First-principles data

HfPtSi₂(100) surface [Pmn2₁] (8.2 Å film) was studied in DFT-PBE, where its vacuum work function equals 4.2 eV.
Within optB88-vdW, a free-standing 2D crystal of BiSbSeTe₂ [P2/m] (2 layers) is found to have an EA of 4.6 eV.